- monoclinic hafnium oxide, complex of an O monovacancy and a Nb-on-Hf substitution: DFT-HSE06 (remark: another spin is within 0.1 eV) net spin magnetic moment m_s at defect charge -3 2 μ_B